A Ta_Hf-Hᵢ pair in baddeleyite-type HfO₂ was studied in DFT (r2SCAN), where its binding energy (positive if they attract) (Ta_Hf(+1) + H_i(+1) → Ta_Hf–H_i(+2)) equals -0.14 eV, its binding energy (positive if they attract) (Ta_Hf(+1) + H_i(-1) → Ta_Hf–H_i(0)) equals 0.63 eV, its binding energy (positive if they attract) (Ta_Hf(0) + H_i(-1) → Ta_Hf–H_i(-1)) equals 0.24 eV and its binding energy (positive if they attract) (Ta_Hf(-1) + H_i(-1) → Ta_Hf–H_i(-2)) equals -0.10 eV.